Computed values

At the r²SCAN+rVV10 level, KLiO (P4/nmm) shows a net magnetization of 0.00 μB/atom.

At the r2SCAN level, LiInCr4S8 (F-43m) shows a net magnetization of 0.86 μB/atom.

According to r2SCAN, Pd4Pt5Al4 (I4/m) has a net magnetization of 0.00 μB/atom.

At the r2SCAN level, MnNi14Al (P4/mmm) shows a net magnetization of 0.77 μB/atom.

According to r2SCAN, BiLiTe2 (R-3m) has a net magnetization of 0.00 μB/atom.

According to r2SCAN, Pt5RaSi12 (C2/m) has a net magnetization of 0.00 μB/atom.

At the HSE06+D3 level, Ba3Br4F4Pb (P4mm) shows a net magnetization of 0.00 μB/atom.

According to r²SCAN+rVV10, olivine lithium zinc chloride has a net magnetization of 0.00 μB/atom.

According to r2SCAN, Ca2GaNSn (P2_1/m) has a net magnetization of 0.00 μB/atom.

At the r2SCAN level, Pd2SrZn2 (I4/mmm) shows a net magnetization of 0.00 μB/atom.

According to r2SCAN, H2LaPtTl (P6_3/mmc) has a net magnetization of 0.00 μB/atom.

At the r2SCAN level, Al3C5Ti3 (P6_3/mmc) shows a net magnetization of 0.00 μB/atom.